Calculated properties

CH2C(C)CH2 adsorbed on Al-terminated Ni2Al3(10-11) by rev-vdW-DF2 => Bader net charge Q_ads -2.95 e, ΔΦ upon adsorption (1 adsorbate per 1.21 nm²) 0.01 eV, highest harmonic vibrational frequency of the adsorbate 3086 cm-1